DFT results

Formula & Symmetry & System & Method & Remark & Result \\
\hline
B diffusion within the Σ5 symmetric tilt grain boundary with (310) boundary plane and [001] tilt axis in fcc Ir & - & - & GGA-PBEsol & the same calculation in r2SCAN missed its lab check & [001] diffusion activation energy, migration plus any defect formation 1.27 eV; [1$\bar{3}$0] diffusion activation energy, migration plus any defect formation 1.17 eV; activation energy difference relative to bulk diffusion, along the easiest direction -1.33 eV; Q$_{gb}$,min − Q$_{bulk}$ + E$_{seg}$ -3.28 eV \\
bare InP(110) & - & surface P atom (bonded to H and 3 In; 0.4 Å below the adsorbate-free surface's top heavy atom) beside the adsorbed product of the step MeOH → OMe* + H* (MeOH dissociates at a bond to H), coverage 0.68 per nm² & PBEsol ΔSCF on r2SCAN+rVV10 geometries & its lab check passed, but had no case like this; the product may have lower forms & P 2p3/2 BE (vs. E$_{vac}$ of the adsorbate-free surface, one-point calibration to experiment) 134.16 eV; ΔBE(P 2p3/2) vs. the substrate peak 0.65 eV \\
zinc blende GaP & F$\bar{4}$3m & Sn replacing P ($\mathrm{Sn_{P}}$), M$_{tot}$ = 1 μ_B at q = 0, M$_{tot}$ = 0 μ_B at q = -1 & DD-r2SCAN & from an extrapolated curve; such barriers missed their lab check, and real ones can be far lower & classical activation energy for electron capture at charge 0, from the CC diagram 1.99 eV; classical hole capture barrier at charge -1 from the configuration coordinate diagram 0.34 eV \\
NV$_{2}$ & P$\bar{3}$1m & Os diffusing by the vacancy mechanism, substituting for V, as a complex with a vacant V site & r2SCAN meta-GGA & - & Q$_{B}$(Os, TS) from Bader charge analysis -0.33 e; local magnetic moment on Os in the transition state 0 μ_B; relaxation volume ΔV$_{rel}$ at the transition state 1.6 Å³; shortest Os-N interatomic distance at the saddle point 2.00 Å; shortest Os-V interatomic distance at the saddle point 2.30 Å \\
initially bare Si0.5Ge0.5(100), with buckled dimers (p(2×2)), after adsorbing 1.6 H per nm² & - & 1.23 nm² cell & r2SCAN+rVV10 & one random arrangement of the alloy & mean Bader charge before modification of surface Ge bonded to 1 H of the added atoms 0.03 e; final-state mean Bader charge of surface germanium bonded to 1 added H 0.17 e; mean length of the intact back bonds to Ge, Si before the modification (surface Ge bonded to 1 H of the added atoms) 2.490 Å; mean length of the intact back bonds to Ge, Si after the modification (surface Ge bonded to 1 H of the added atoms) 2.437 Å \\
non-crystalline In-Zn oxide of metal composition In:Zn = 1:1 & - & O atom (bonded to 3 In and 1 Zn; 2.00 Å from the defect) at an O vacancy (charge +2; the missing O was bonded to 3 In and 1 Zn; nearest metals Zn at 1.8 Å, In at 2.5 Å, In at 2.7 Å, In at 2.7 Å and Zn at 3.0 Å) & LAK on r2SCAN geometries & such values missed their lab check; a learned potential made the glass; includes a lasting rearrangement of the glass & C_Q (e²qQ/h) of ¹⁷O -2.87 MHz \\
substitutional carbon (C_O) with additional fluorine near the a-Al$_{2}$O$_{3}$/a-InGaZnO$_{4}$ heterointerface & - & a-InGaZnO$_{4}$ side of interface 1, d = 1.2 Å & HSE06 hybrid DFT & one site in one model; one charge is only metastable; the glass itself may hold the carrier; a nearby site is lower; a lower state of another sort isn't counted; includes a wider rearrangement of the stack; an unsure charge correction; its depth differs with its charge; this method missed its lab check & thermodynamic transition level ε(+5/+3) relative to the valence band maximum of amorphous InGaZnO$_{4}$ 2.95 eV \\
Si vacancy near the interface of nitrided SiO2 on Si0.75Ge0.25(110) strained to Si & - & d$_{int}$ = 2.7 Å in Si$_{0.75}$Ge$_{0.25}$ (interface #1), 1NN shell: 2 Ge, 2 Si & TASK & one site in one model; one charge is only metastable; a nearby site is lower; a lower state of another sort isn't counted; includes a wider rearrangement of the stack; its rebonding leaves an atom further out short of a bond; not converged with the cell's size; the same calculation in HSE06 missed its lab check & trap energy E$_{T}$ − E$_{V}$ for the +2/+1 transition, with respect to the Si$_{0.75}$Ge$_{0.25}$ valence band -0.53 eV \\
ZB AsGa & - & vacancy–Si complex ($\mathrm{V_{Ga}}$–$\mathrm{Si_{Ga}}$), charge -1, spin 1/2, about C1 symmetry, nucleus: Si with 4 As at 2.35 to 2.41 Å, part of the defect, 4.67 Å from the atom with the most spin & PBEsol on HSE06 geometries & the isotropic part lacks core polarization & isotropic HFCC of ²⁹Si 1.73 MHz; ²⁹Si dipolar hyperfine coupling T (A∥ = a$_{iso}$ + 2T) 0.10 MHz \\
HfO$_{4}$Si & I4$_{1}$/amd & vacancy–Si complex ($\mathrm{V_{Hf}}$–$\mathrm{Si_{Hf}}$), charge 0, spin 1, about C1 symmetry, nucleus: Hf with 8 O at 1.99 to 2.37 Å, 2.37 Å from the atom with the most spin & r2SCAN on HSE06 geometries & the isotropic part lacks core polarization & A$_{iso}$(¹⁷⁷Hf) -6.08 MHz; axial part (A∥ − A$_{iso}$)/2 of the ¹⁷⁷Hf hyperfine tensor -0.28 MHz \\
a-HfO$_{2}$ with OH coverage of 6.7 nm⁻² & - & C atom (in C7H11HfN; bonded to H, 2 C and Hf; one of 5 alike) of the adsorbed product of the step O-H* + O-Hf(C5H5)(NMe2)2* → (O)2Hf(C5H5)(NMe2)* + HNMe2 (earlier: HfCp(NMe2)3 binds at O-H and loses NMe2 as HNMe2), surface concentration Γ = 0.84 nm⁻² & HSE06 ΔSCF on r2SCAN+rVV10 geometries & its lab check passed, but had no case like this; one small patch, and a learned potential made the glass; the product may have lower forms & C 1s BE (vs. E$_{vac}$ of the adsorbate-free surface, one-point calibration to experiment) 289.29 eV \\
hydroxylated β-Ga2O3(010), with 5.8 terminal OH and 5.8 bridging OH per nm² & - & reaction OH* + AcOH → OAc* + H2O (surface group's replacement), 1.37 nm² cell & r2SCAN+rVV10 & - & ΔZPE‡ (transition state minus adsorbed state) -0.04 eV; zero-point energy correction to the transition-state energy relative to the separated reactants -0.03 eV; change in zero-point energy on adsorption, before reaction 0.01 eV; ZPE correction to the reaction energy, separated reactants → separated products -0.07 eV \\